InAl4P2As3 (space group Imm2), (100) surface plane, 4.0 Å slab by optB86b-vdW -> electron affinity 3.62 eV
Sn3Ge7Si6 (space group Cm), Al at the Ge position (AlGe) (site 2 of 7), 1 of 14 replaced by r2SCAN+SOC (remark: doubtful: it includes the strain energy of another functional's geometry) -> substitution energy 0.32 eV
Cd3SSeTe (space group Cc), (010) surface plane, 3.8 Å slab by r2SCAN+D4 -> computed band gap 2.24 eV
Li6CoO4 (space group P42/nmc), Na substituting for Li (site 2 of 2), 1 in 24 by Hartree-Fock -> net spin moment of the cell 12 μB, largest spin moment on one atom 2.780 μB
ZrSnS3Se (space group Pmn21) by rVV10 -> shear modulus (Hill average) 16.67 GPa, Young's modulus (Hill average) 43.25 GPa, Poisson's ratio (Hill average) 0.297
Zr3Nb3C2N4 (space group P4mm), Pb at the Nb position (PbNb) (site 1 of 3), 1 of 12 replaced by SOGGA -> density of states within about 0.4 eV of the Fermi level 0.340 states/eV per atom
Hf4C2SbTe (space group P-6m2), B at the C position (BC), 1 of 8 replaced by r²SCAN -> substitution energy 0.46 eV
SnPO3F (space group P21/c), sheet, 1 layer by LDA -> computed smallest direct gap 3.776 eV